Computed values

| Compound | Symmetry | Functional | Result |
|---|---|---|---|
| Pa2NiSi3 | Pmm2 | r2SCAN | number of electrons in occupied 6d states per Pa atom 3.3; centroid of the occupied Pa 6d PDOS (E_F = 0) -3.05 eV; number of electrons in occupied 5f states per Pa atom 1.6; centroid of the occupied Pa 5f PDOS (E_F = 0) -1.15 eV; number of electrons in occupied 3d states per Ni atom 8.8; centroid of the occupied Ni 3d PDOS (E_F = 0) -2.64 eV |
| USm₃Rb₃S₈ | R3̄m, No. 166 | r²SCAN+rVV10 | number of electrons in occupied 4p states per Rb atom 6.0; mean energy of the filled rubidium 4p states measured from the valence band edge -11.21 eV; number of electrons in occupied 5d states per Sm atom 1.8; number of electrons in occupied 6d states per U atom 2.3; number of electrons in occupied 5f states per U atom 2.8; mean energy of the filled uranium 5f states measured from the valence band edge -0.73 eV |